Calculated properties

At the DFT-LDA level, Mg2Sn4BiAs3 (Cm) (remark: doubtful: it includes the strain energy of another functional's geometry) shows an energy of mixing from MgSn2As2 and MgSn2Bi2 in the Cmc21 structure of 23.37 meV/atom.